MoW2Rh5 (space group Amm2)
functional: DFT (LDA)
remark: doubtful: it includes the strain energy of another functional's geometry
excess enthalpy over a mechanical mixture of Amm2 Mo₃Rh₅ and Amm2 W₃Rh₅: -7.424 meV per atom